Calculated properties

ScInN2 [R-3m], +1% biaxial strain in the (11-20) plane by PBEsol (remark: without LO-TO splitting) -> highest-frequency Γ mode without LO–TO splitting 571 1/cm